{"formula": "tetragonal Cd2Hg2SeTe3", "sg": "P-4m2", "xc": "PBEsol", "polycrystalline shear modulus in the Voigt-Reuss-Hill approximation [GPa]": 14.02, "modulus of elasticity (Hill average) [GPa]": 38.02, "elastic stiffness coefficient c11 [GPa]": 67.19, "elastic stiffness coefficient c12 [GPa]": 27.45, "elastic stiffness coefficient c13 [GPa]": 38.31}
{"formula": "monoclinic Mg6STe3Se2", "sg": "C2/m", "xc": "HSE06", "polycrystalline shear modulus in the Voigt-Reuss-Hill approximation [GPa]": 36.71, "modulus of elasticity (Hill average) [GPa]": 90.45, "mixing energy relative to Mg6SSe5 and Mg6STe5 in the C2/m structure [meV/atom]": 19.72, "Poisson's ratio (Hill)": 0.232, "vL (polycrystal) [km s⁻¹]": 4.903, "speed of sound (shear waves, polycrystal) [km s⁻¹]": 2.896}